Simulation summary

Crystal  Symmetry  Functional  Remark  Result
Bi2NTi4  I4/mmm, tetragonal  r²SCAN  -  electric field gradient V_zz at Bi -4.55 ×10²¹ V/m²; quadrupole asymmetry parameter for bismuth 0.46; abs(C_Q) for Bi 46.5 MHz; Bi NQR frequency ν_NQR (highest line) 7.61 MHz; electric field gradient V_zz at N -1.99 ×10²¹ V/m²; quadrupole asymmetry parameter for nitrogen 0.00
NiRh2Sc3  P4/mmm, tetragonal  r²SCAN  -  ε″ (interband, 0.5 eV) 103; ε″ (interband, 0.75 eV) 42; ε″ (interband, 1 eV) 26; ε″ (interband, 1.25 eV) 20; ε″ (interband, 1.5 eV) 13; ε″ (interband, 2 eV) 8.8
Gd11In9Ni4  Cmmm, orthorhombic  r²SCAN  -  electric field gradient V_zz at Ni 6.62 ×10²¹ V/m²; quadrupole asymmetry parameter for nickel 0.62; abs(C_Q) for Ni 25.9 MHz; Ni NQR frequency ν_NQR (highest line) 13.8 MHz
CoAgZn6  P4/mmm  r²SCAN  -  R at λ = 450 nm 66 %; R at λ = 550 nm 67 %; R at λ = 633 nm 67 %; R at λ = 650 nm 67 %
NbO6RhSr2  Fm-3m, cubic  r²SCAN  -  average QTAIM charge of Sr 1.65 e; average QTAIM charge of Rh 1.47 e; average QTAIM charge of Nb 2.79 e; average QTAIM charge of O -1.26 e
Ti2InC  P63/mmc  r²SCAN  metallic, and in good metals electrons carry most of the heat  electronic thermal conductivity from the Wiedemann–Franz law at 300 K 62 W/(m·K); bulk-to-shear modulus ratio 1.30; longitudinal elastic wave velocity (v_l) 6.74 km/s; transverse speed of sound 4.15 km/s; mean sound velocity v_m 4.58 km/s; Debye temperature 553 K; minimum lattice thermal conductivity 1.4 W/(m·K)
Ag5AuSe4  C2/m, monoclinic  r²SCAN  -  formation energy from the elements -0.06 eV per atom
B2CuMg2Pt5  P4/mbm, tetragonal  r²SCAN  -  density of electronic states at ε_F 0.17 per eV per atom